Calculated properties

HSE06 predicts that YbTaO₄ (space group I4₁/amd, no. 141) has a bulk modulus of 148 GPa.
PET-OMAD-S (machine-learned potential) gives ordered Hf₀.₆Zr₀.₄N (space group C2/m, no. 12) a bulk modulus of 256 GPa.
MACE-MPA-0 (machine-learned potential) predicts that LaRu₃Ni₂ (space group P6/mmm, no. 191) has a bulk modulus of 140 GPa.
HSE06 predicts that BaZnCd₆ (space group P4/mmm, no. 123) has a bulk modulus of 38 GPa.
LDA gives ordered K₀.₂₅Cs₀.₇₅I (space group Cmmm, no. 65) a bulk modulus of 14 GPa.
PBEsol predicts that HfBi (space group P2₁3, no. 198) has a bulk modulus of 105 GPa.
PBEsol gives Ti₃Co₄Ag (space group R-3m, no. 166) a bulk modulus of 196 GPa.
r²SCAN gives V2TaC2 (space group C2/c) (on the lattice of Zr2TaC2) a bulk modulus of 16 GPa.